Calculated properties

Compound & System & Theory & Ground-state q_Bader(Sc) [e] \\
\hline
AlN & (Ga_Al + Sc_Al) complex, charge 0, atom: Sc with 4 N at 2.04 to 2.07 Å, part of the defect & DFT-r2SCAN & 1.86 \\